{"compound": "BeCdZn2Te4", "space_group": "Cm, no. 8", "method": "mBEEF", "remark": "doubtful: it includes the strain energy of another functional's geometry", "mixing enthalpy with respect to Cm BeZnTe2 and Cm CdZnTe2 [meV per atom]": 26.23}